Computed values

- (001) facet of monoclinic ZrO2 hydroxylated to 7.5 bridging OH sites per nm², band of the bend of OH bonded to two Zr (the highest in wavenumber of 4 such; one mode per cell) at the reacting site after the step O-H* + MoO2Cl2 → O-MoO2Cl* + HCl, 1.1 nm² cell: rev-vdW-DF2 (remark: not checked against measurements; the product may have lower forms) surface-normal component of the infrared intensity per cell 0.3 km/mol
- ordered Hf0.5Zr0.5O2 (space group Pc), N_O, on the O site with 2 Hf + 1 Zr neighbours at a mean 2.11 Å, net spin 1 μB at charge +2 and 0 μB at charge +1, in a metastable form at charge +1: r²SCAN + one-dimensional multiphonon theory with HSE06 coupling (remark: other routes probably dominate; such values missed their lab check badly, and real capture can be far faster) direct non-radiative multiphonon capture cross-section for electrons at 300 K, defect initially in charge state +2 6.7e-23 cm²
- (101) surface of α-cristobalite SiO2 with 4.9 Q³ silanols/nm², band of the O-H stretch of weakly hydrogen-bonded OH bonded to Si (the higher in wavenumber of 2 such; 2 modes per cell) at the reacting site before the step O-SiMe3* + Si2Cl6 → O-Si(SiCl3)Cl2* + SiMe3Cl (earlier: SiMe3(NMe2) binds at O-H and loses NMe2 as HNMe2; SiCl3 = trichlorosilyl), 1.6 nm² cell: r²SCAN+rVV10 average length of the stretching bonds 0.965 angstrom, Cartesian interatomic force constant along the bond 48.6 eV/Å², length of the H···O hydrogen bond 2.42 angstrom
- amorphous Ga-Zn oxide (Ga:Zn = 5:1), O atom (bonded to 4 Ga at 1.86 to 2.18 Å), defect-free, quenched sample 4: r²SCAN with semicore states (remark: such values missed their lab check; a learned potential made the glass) C_Q(¹⁷O) 3.29 MHz